When a surface Al atom (bonded to 3 N, and to F of the adsorbate; 0.1 Å above the adsorbate-free surface's top heavy atom) beside reacted hexafluoroacetylacetone (enol) (split into C5H2F5O2 (on Al and N) and F (on Al)) on clean (10-10) surface of AlN (coverage 1.08 per nm²) is calculated with HSE06 ΔSCF on r2SCAN+rVV10 geometries (remark: its lab check passed, but had no case like this; other products may be lower), the Al 2p3/2 CLS relative to the substrate component is -0.05 eV.